Calculated properties

RPBE on rescaled r2SCAN geometries gives an added fluorine atom in amorphous Ru$_{70}$Ta$_{30}$ (in one cell, at the most stable site, with nearby atoms Ta 2.22, Ta 2.28, Ta 2.29, Ta 2.29, Ru 2.41 Å away, without zero-point energy) (remark: not checked against measurements; a most stable site has a host atom moved to another place, and a lower one may have been missed; a learned potential made the glass) a solution energy E$_{s}$ per dissolved atom at the energetically preferred site, from F$_{2}$ gas of -1.48 eV.

DFT (PBEsol) predicts that the Ruddlesden-Popper phase Ca$_{5}$Zr$_{4}$O$_{13}$ (stress-free, space group Cmc21, the ideal Ruddlesden-Popper cell's axes a ≤ b) has a unit-cell edge length a of 4.009 Å, a unit-cell dimension b of 4.009 Å, a c lattice parameter of 35.655 Å and a V per formula unit of 286.35 Å^3.

transition-state theory on RPBE with PBEsol's prefactor predicts that a single Au adatom at a B step (with a triangular microfacet) of Pt(111) (remark: the same calculation in r2SCAN+rVV10 missed its lab check on barriers; the program warned about an electronic state) has an interlayer mass-transport rate per path, hopping mechanism, downward, at 25 °C of 3.1e+08 s⁻¹, an interlayer mass-transport rate per path, hopping mechanism, downward, at 100 °C of 1.7e+09 s⁻¹, an interlayer mass-transport rate per path, hopping mechanism, downward, at 250 °C of 1.2e+10 s⁻¹ and an interlayer mass-transport rate per path, hopping mechanism, downward, at 400 °C of 3.5e+10 s⁻¹.

r2SCAN meta-GGA predicts that HfN in Fm-3m (in tension along [110], other stresses relaxed) has a lateral strain in the [001] direction at 1% elongation of -0.1 %, a lateral strain in the [001] direction at 2.5% elongation of -0.3 %, a lateral strain in the [001] direction at 5% elongation of -0.6 %, a lateral strain in the [001] direction at 7.5% elongation of -1.0 %, a lateral strain in the [001] direction at 10% elongation of -1.5 % and a lateral strain in the [001] direction at 12.5% elongation of -1.9 %.

PBEsol ΔSCF on r2SCAN+rVV10 geometries predicts that a C atom (in C3H7O; bonded to 3 H and C; C-C 1.52 Å) of reacted iPrOH (split into C3H7O (on Si) and H (on N)) on clean β-Si$_{3}$N$_{4}$(0001) surface (coverage 0.67 per nm²) (remark: not checked against measurements; the surface is metastable, as it has a lower form; other products may be lower) has a core-level C 1s binding-energy shift relative to C bonded to 3 H and C in gaseous iPrOH, a mean over 2 such atoms of -0.58 eV.

r2SCAN+rVV10 gives one triplet O2 molecule in amorphous TiSi2O6 (at one cell's bottleneck, in a ring of 2 Ti, 4 Si and 6 O atoms, centred 1.97 Å from the nearest atom of the undisturbed glass, closest contact O to O 2.52 Å) (remark: a learned potential made the glass; the search can miss sites where the gas takes an electron or reacts) a diffusion jump length λ of 5.9 Å, a greatest start-to-end displacement of an atom of the glass matrix in the activated hop of 0.5 Å, a diffusion barrier of that individual hop from its less stable site, with coarser settings of 0.30 eV and an energy barrier for that single jump from its lower-energy side at coarser settings of 0.98 eV.

LAK on r2SCAN geometries predicts that an O atom (bonded to 2 Ga and 1 Zn; 3.40 Å from the defect) at an O vacancy holding one H (charge +1; as H on metal; the missing O was bonded to 2 Ga and 1 Zn; nearest metals Ga at 1.7 Å, Zn at 1.8 Å, Ga at 3.0 Å, Zn at 3.3 Å and Ga at 3.5 Å) in amorphous oxide of Ga and Zn in the atomic ratio 2:1 (remark: such values missed their lab check; a learned potential made the glass) has a C_Q (e²qQ/h) of ¹⁷O of 5.17 MHz.

r2SCAN meta-GGA predicts that an In atom (bonded to 5 O; 3.68 Å from the defect) at an O vacancy holding one H (charge -1; as H on metal; the missing O was bonded to 1 Ga and 2 Zn; nearest metals Ga at 1.6 Å, Zn at 1.7 Å, Zn at 2.3 Å, Zn at 3.1 Å and Zn at 3.2 Å) in amorphous In-Ga-Zn oxide (In:Ga:Zn = 1:1:4) (remark: not checked against measurements; a learned potential made the glass; metals trap two of the electrons, and in HSE06 such forms are almost never as stable as charge +1; without the cell's charged background, about 0.2 eV higher per unit of positive charge; with the core hole its sign may differ) has an initial-state In 1s binding energy relative to the average for indium in the defect-free film of 0.10 eV and an initial-state In 1s core-level shift (CLS) from the same atom's binding energy in the pristine structure of 0.01 eV.

DFT-LDA gives polar Pca2₁ Hf$_{0.5}$Zr$_{0.5}$O$_{2}$ containing Sr on 6.25% of cation sites together with compensating O-site vacancies on 3.12% of O sites ((001) film at +2% biaxial strain, one quasi-random Hf15Zr15Sr2O62 cell, uniform polarization reversal with oxygen crossing the cation planes, through Pbcm) (remark: not checked against measurements) a polarization reversal barrier of 127.9 meV per formula unit, an energy difference between the reversed and initial states at fixed dopant positions of 0.6 meV per formula unit and a P$_{s}$ = ΔP/2 along the c axis of 63.6 μC/cm².

r2SCAN meta-GGA gives an O atom (bonded to 2 Ga and 1 Zn; 2.55 Å from the defect) at an O vacancy with one H 2.9 Å away (charge -1; as H on metal; the missing O was bonded to 1 In, 1 Ga and 2 Zn; the metals nearest to the vacant site are Ga at 1.7 Å, In at 1.9 Å, Zn at 2.2 Å, Zn at 2.3 Å and In at 3.6 Å) in In-Ga-Zn oxide (amorphous, 3:2:1 metal atomic ratio) (remark: such values missed their lab check; a learned potential made the glass; it may ionize in a larger cell; metals trap two of the electrons, and in HSE06 such forms are almost never as stable as charge +1) a C_Q (e²qQ/h) of ¹⁷O of 5.74 MHz and an electric field gradient asymmetry parameter of 0.35.

LC-ωPBE-D3(BJ)/SMD//B3LYP-D4 predicts that the aqueous cleavage of the Ge-O bond of Ge(OGeH3)2(OH)-OGeH3 (a cluster model of GeO2) by water (3 further explicit waters, in pure water, an alternative to the lowest path found, associative path) (remark: this method missed its lab check) has a ΔG‡ at 25 °C (maximum rise in G from the reactants or any prior minimum) of 68.7 kJ mol⁻¹.

r2SCAN meta-GGA predicts that the W interstitial ($\mathrm{W_{i}}$) in GaAs (gallium arsenide) (net spin 3 μB at charge +3 and 2 μB at charge +2) (remark: one charge would lose its carrier to a band; such values missed their lab check) has an emission bandwidth at 0 K for electron capture by a center of charge +3 of 0.12 eV.

optB86b-vdW on r2SCAN geometries predicts that Pd replacing Au ($\mathrm{Pd_{Au}}$) in AuAl$_{2}$ (purple plague) in No. 225 (rich limits set by the pure elements or spontaneous vacancies, ignoring other compounds) (remark: not checked against measurements) has a Pd impurity formation energy in the Au-rich limit, referenced to bulk Pd of -0.63 eV and a Pd impurity formation energy in the Al-rich limit, referenced to bulk Pd of -1.95 eV.

RPBE on rescaled r2SCAN geometries gives a free-standing 1.41 nm thick (100) film of Mo$_{3}$Si (trimolybdenum silicide) in No. 223 (11 atomic layers, both faces Mo/Si-terminated, 300 K, current along the more conductive in-plane <100> axis) (remark: not checked against measurements) a width-normalized ballistic conductance of 13.0 G₀/nm, a ballistic Landauer conductance per cross-sectional area G/A of 0.711 ×10¹⁵ S/m², a conductance per unit cross section relative to bulk in the ballistic limit of 0.884 and a σ/σ$_{bulk}$ (same constant τ) of 0.544.

HSE06 on r2SCAN geometries predicts that an O atom (bonded to 2 Ga and 1 Zn; 2.46 Å from the defect) at interstitial H (charge +1; as a hydroxyl; nearest metals Zn at 2.4 Å, Zn at 2.4 Å, Zn at 2.4 Å, Zn at 2.7 Å and Ga at 2.7 Å) in amorphous oxide of Ga and Zn in the atomic ratio 1:1 (remark: such values missed their lab check; a learned potential made the glass) has a C_Q (e²qQ/h) of ¹⁷O of 5.29 MHz.

r2SCAN meta-GGA gives N on O's site near the interface of monoclinic HfO2(001) on amorphous SiO2 (0.5 Å into the monoclinic HfO2 from interface 2, at a site bonded to 2 Hf + 1 Si) (remark: one site in one model; the same calculation in HSE06 missed its lab check) a (0/-1) charge transition level above the VBM of monoclinic HfO$_{2}$ of 1.45 eV.

r2SCAN+rVV10//rev-vdW-DF2 gives the reaction HCOOH* → HCO* + OH* on Mo(110) precovered with 1.7 (CH3)3CN per nm² (1.75 nm² cell) (remark: not checked against measurements) a surface reaction energy ΔE, each adsorbate in its own cell of -1.67 eV.

optB88-vdW//rev-vdW-DF2 gives the surface step Al(CH$_{3}$)$_{3}$(ads) → Al(CH$_{3}$)$_{2}$(ads) + CH$_{3}$(ads) on Al/Ir-terminated IrAl(110) with a preadsorbed CH$_{3}$ coverage of 7.8 nm⁻² (1.02 nm² cell) (remark: this method puts whole depositions too far uphill; an adsorbed state may be short-lived) a surface reaction energy ΔE, each adsorbate in its own cell of 1.46 eV.

ωB97X-D3(BJ) predicts that NiHCl + AlH$_{3}$ → NiH$_{2}$ + AlH$_{2}$Cl (gas-phase ligand exchange) has a first reactant's reacting Ni–Cl bond length of 2.12 Å, a Ni–Cl Mayer bond order in the first reactant (reacting bond) of 0.98, a Hirshfeld stockholder charge of the first reactant's nickel atom of 0.42 e, a separation between the Al and H atoms of the second reactant's reacting bond of 1.59 Å, a Mayer's bond order for the reacting aluminum-hydrogen bond in the second-listed reactant of 0.95 and a q(Al) (Hirshfeld, second reactant) of 0.49 e.

binary-encounter-Bethe (BEB) theory on Hartree-Fock orbitals with an ωB97M-V threshold gives gaseous AlCl2(iPr-amd) (name: dichloro(N,N'-diisopropylacetamidinato)aluminium) (remark: not checked against measurements) an electron-impact ionisation rate coefficient for Maxwellian electrons at kT = 2 eV of 5.8e-16 m³/s, an electron-impact ionisation rate coefficient for Maxwellian electrons at kT = 3 eV of 5e-15 m³/s, an electron-impact ionisation rate coefficient for Maxwellian electrons at kT = 5 eV of 3.6e-14 m³/s and an electron-impact ionisation rate coefficient for Maxwellian electrons at kT = 10 eV of 2e-13 m³/s.

r2SCAN+rVV10 gives an O atom (in a molecule with no bond to the surface; bonded to H and P; donating an H bond to O; one of 2 alike) of intact adsorbed BuPO3H2 on α-cristobalite SiO2(101) with 2.4 OSiMe3 and 2.4 OH per nm² (coverage 0.61 per nm²) (remark: one of several forms of this termination) an oxygen–hydrogen bond length of 0.99 Å, an oxygen–phosphorus bond length of 1.58 Å, a H···O hydrogen-bond length (as donor) of 1.71 Å and a vertical offset Δz from the highest non-H atom of the pre-adsorption surface of -1.0 Å.

r2SCAN+rVV10 gives a C atom (bonded to 3 H and Si; C-Si 1.85 Å) of intact adsorbed SiMe2(NMe2)2 on uncovered (111) face of In$_{2}$O$_{3}$ in its bixbyite form (coverage 0.56 per nm²) a carbon–hydrogen bond length of 1.09 Å and a vertical offset Δz from the highest non-H atom of the pre-adsorption surface of 2.3 Å.

DD-PBE0 on HSE06 geometries predicts that Co replacing Sn ($\mathrm{Co_{Sn}}$) in tetragonal rutile tin dioxide (charge 0, spin 1/2, about D2h symmetry, nucleus: Sn with 6 O at 2.06 to 2.07 Å, 5.74 Å from the atom with the most spin, mean of 8 alike) has an atomic spin population (Voronoi partitioning) of 0.000 electrons.

HSE06 at r2SCAN's lattice predicts that the complex formed by Ca replacing Hf and N replacing O ($\mathrm{Ca_{Hf}}$–$\mathrm{N_{O}}$) in m-hafnium oxide (charge +3, at a 3-fold site of O, C1 symmetry, local vibrational mode: the highest of 2) (remark: its lab check passed, but had no case like this; the structure may be metastable in r2SCAN) has an ω$_{harm}$ (96-site cell, 1 k-point) of 1044 cm⁻¹.